According to DFT (r2SCAN), AuAsTe (space group C2/c) has a volume of 26.2 Å³ per atom.
According to DFT (PBEsol), Ni2Mo2W (space group I4mm) has a volume of 13.4 Å³ per atom.